With HSE06 (relaxed in HSE06), we obtain for H at an interstitial site in low-density amorphous InGaZnO₄, ρ = 5.24 g cm⁻³ (sample-averaged, Fermi level at the conduction band minimum (n-type limit), ½H₂ reference) (remark: a learned potential made the glass; not checked against measurements) a defect formation energy at the lowest-energy site, q = +1 of -0.91 eV and an E_form at the most stable site (q = -1, hydride only for q = -1) of 0.29 eV.